crystal  system  functional  remark  minimum Hf–O bond length [Å]  distance from Hf to its farthest bonded O neighbor [Å]  bond length between surface Hf and adsorbate Cl [Å]
clean monoclinic HfO₂(1̄11) slab  surface Hf atom (bonded to 6 O, and to Cl of the adsorbate; 1.2 Å below the adsorbate-free surface's top heavy atom; one of 5 alike) beside reacted Si2Cl6 (split into Cl4Si2 (on Hf and O) and 2 × Cl (on Hf)), at a coverage of 0.76/nm²  r2SCAN+rVV10  other products may be lower  1.99  2.42  3.11